With LDA, we obtain for MnAuO₂ (C2/m, monoclinic) (remark: not the ground state) a magnetic moment per atom of 0.98 μ_B/atom.
With r²SCAN, we obtain for CdNiC2O6 (R-3) (+1% biaxial strain in the (0001) plane) a magnetic moment per atom of 0.20 μ_B/atom.
With LDA, we obtain for NiPt₂Fe (P4/mmm, tetragonal) a magnetic moment per atom of 1.11 μ_B/atom.
With HSE, we obtain for CrZnF₆ (R3̄, rhombohedral) a magnetic moment per atom of 0.25 μ_B/atom.
With r²SCAN, we obtain for InRhSc₄ (P4/mmm, tetragonal) (at the lattice parameters of Hf₄RhIn) a magnetic moment per atom of 0.42 μ_B/atom.
Calculations on MoErRa₂O₆ (Fm3̄m, cubic) with LDA (VWN) yield a magnetic moment per atom of 0.22 μ_B/atom.
With GGA-PBEsol, we obtain for Co₅As (Cmmm, orthorhombic) a magnetic moment per atom of 1.00 μ_B/atom.
With LDA, we obtain for Mn₃Mg₃Se₄Te₂ (P3m1, trigonal) (+3% equibiaxial strain in (0001)) (remark: not the ground state) a magnetic moment per atom of 1.25 μ_B/atom.
With r²SCAN, we obtain for MoFr₂OI₅ (I4mm, tetragonal) (-3% strain applied along the [110] axis) (remark: not the ground state) a magnetic moment per atom of 0.11 μ_B/atom.
With r²SCAN, we obtain for CuCo₄Y₅ (P4/mmm, tetragonal) a magnetic moment per atom of 0.21 μ_B/atom.
Calculations on WIrTiAl (F-43m) (on the lattice of NbIrTiAl) with GGA-PBEsol yield a magnetic moment per atom of 0.13 μ_B/atom.
With optB88-vdW, we obtain for MnCaS₂O₈ (C2/m, monoclinic) a magnetic moment per atom of 0.42 μ_B/atom.
Calculations on Al₂Co₃V (P4/mmm, tetragonal) (+1.2% strain applied along the [001] axis) with LDA yield a magnetic moment per atom of 0.12 μ_B/atom.
With HISS, we obtain for FeInLa₂O₆ (R3̄, rhombohedral) (remark: not the ground state) a magnetic moment per atom of 0.50 μ_B/atom.
Calculations on Cu2Sb-type manganese aluminum germanide (P4/nmm, tetragonal) (-1% strain applied along the [001] axis) with WC yield a magnetic moment per atom of 0.66 μ_B/atom. Measurements on unstrained MnAlGe (Cu2Sb type, P4/nmm) find a saturation moment per atom of 0.567 μB (spontaneous moment).
With HISS, we obtain for AuRh (I4₁/amd, tetragonal) (at the lattice parameters of RhPt) a magnetic moment per atom of 0.65 μ_B/atom.
Calculations on layered perovskite VSr₂O₄ (+1.6% equibiaxial strain in (100)) with r²SCAN yield a magnetic moment per atom of 0.14 μ_B/atom.
With LDA, we obtain for MgCo (P4/mmm) a magnetic moment per atom of 0.50 μ_B/atom.
Calculations on CsGdS2 (P63/mmc) with r²SCAN yield a magnetic moment per atom of 1.75 μ_B/atom.
Calculations on Eu₄SeTe₃ (R3̄m, rhombohedral) with PBEsol+U yield a magnetic moment per atom of 3.50 μ_B/atom.
With HISS, we obtain for MoV₂S₅Te (P3m1, trigonal) a magnetic moment per atom of 0.27 μ_B/atom.
Calculations on PtPd₂Mn (P4/mmm, tetragonal) with LDA yield a magnetic moment per atom of 1.00 μ_B/atom.
Calculations on Mn₃CaO₆ (R3, rhombohedral) with TPSS yield a magnetic moment per atom of 0.10 μ_B/atom.
Calculations on Co₅AlTa₂ (C222, orthorhombic) (-1.2% strain applied along the [100] axis) with LDA yield a magnetic moment per atom of 0.20 μ_B/atom.
Calculations on RuBa₂BO₆ (Fm3̄m, cubic) with LDA (remark: not the ground state) yield a magnetic moment per atom of 0.06 μ_B/atom.
With LDA+SOC, we obtain for AuAgTi (I4mm, tetragonal) a magnetic moment per atom of 0.06 μ_B/atom.
Calculations on V₃WS₈ (P6̄m2, hexagonal) (at the lattice parameters of WMo₃S₈) with r2SCAN+D3(BJ) yield a magnetic moment per atom of 0.24 μ_B/atom.
With GGA-PBEsol, we obtain for Al₂InFe (I4/mmm, tetragonal) a magnetic moment per atom of 0.11 μ_B/atom.
With optB86b-vdW, we obtain for VCuPd2 (F222) a magnetic moment per atom of 0.29 μ_B/atom.
With AM05, we obtain for PbMn (P2₁3, cubic) a magnetic moment per atom of 1.86 μ_B/atom.
Calculations on 1T-VTe2 (P-3m1) (-3% biaxial strain in the (0001) plane) with LDA yield a magnetic moment per atom of 0.12 μ_B/atom.
With PBEsol+SOC, we obtain for BaSrCaFeO5 (Imm2) (remark: doubtful) a magnetic moment per atom of 0.30 μ_B/atom.